Simulation summary

Formula  Symmetry  Functional  Density of states within about 0.2 eV of the Fermi level [states/eV per atom]
Mo2Sn3Pb  Fmm2  LDA  0.525